Calculated properties

formula; symmetry; theory; result
Rh3Cu; C2/m, #12; r2SCAN; "Rh 4d orbital occupancy per atom 8.2; occupied Rh 4d band centre relative to EF -2.94 eV; Cu 3d orbital occupancy per atom 9.7; occupied Cu 3d band centre relative to EF -2.65 eV"
NiCuGaAl; F-43m; r2SCAN; "Ni 3d orbital occupancy per atom 9.0; occupied Ni 3d band centre relative to EF -2.32 eV; Cu 3d orbital occupancy per atom 9.7; occupied Cu 3d band centre relative to EF -4.31 eV; Ga 4s orbital occupancy per atom 1.1; occupied Ga 4s band centre relative to EF -8.03 eV"
Zr2Ni6Ge; P-3m1, #164; r2SCAN; "Zr 4d orbital occupancy per atom 3.1; occupied Zr 4d band centre relative to EF -2.83 eV; Ni 3d orbital occupancy per atom 8.8; occupied Ni 3d band centre relative to EF -2.21 eV; Ge 4s orbital occupancy per atom 1.4; occupied Ge 4s band centre relative to EF -10.07 eV"
LaGd2Mg3CdIn2; Amm2, #38; r2SCAN; "Gd 4f orbital occupancy per atom 7.0; occupied Gd 4f band centre relative to EF -5.68 eV; Cd 4d orbital occupancy per atom 9.9; occupied Cd 4d band centre relative to EF -8.90 eV; In 5s orbital occupancy per atom 1.3; occupied In 5s band centre relative to EF -5.41 eV"